We ran HSE06 on magnesium at the copper position (Mg_{Cu}) (site 1 of 2) in Cu3 S4 Sb1 (Pmn2_1) (1 out of 12) and found that its substitutional energy is -1.25 eV.
When lead at the silver position (Pb_{Ag}) (site 2 of 4) in Ag7Cu2 intermetallic (P-3m1) (1 out of 28) is calculated with r2SCAN (remark: doubtful), the substitutional energy is 0.56 eV.
We ran r2SCAN on bismuth at the germanium position (Bi_{Ge}) (4-fold site) in yttrium palladium gallium germanide (Y2Pd4GaGe3) (C222) (1 out of 9) and found that its substitutional energy is 1.09 eV.
When hafnium at the indium position (Hf_{In}) (site 2 of 2) in indium telluride (In3Te4) (R-3m) (1 out of 12) is calculated with rVV10, the substitutional energy is -0.94 eV.